Computed values

HLE16 gives WZnCd2O6 [P21/c] a hole effective mass (harmonic mean over directions) of 6.561 m₀.
r2SCAN gives the (100) facet of SnAg2 [I4/mmm] (3.6 Å thin film) (remark: doubtful) a density of states N(E) averaged over approximately EF ± 0.2 eV of 0.598 states/eV per atom.
BEEF-vdW gives AlScLu2O6 [R3] a calculated largest Eg near the Fermi energy of 4.402 eV and a calculated energy separation between the highest filled and lowest empty states of 4.402 eV.
vdW-DF-cx predicts that the Zr_Nb defect (next to 2 Al, 6 Mo and 6 Nb) in AlMo5Nb6 [C2/m] (1/12 substitution) has a density of states N(E) averaged over approximately EF ± 0.4 eV of 0.685 states/eV per atom.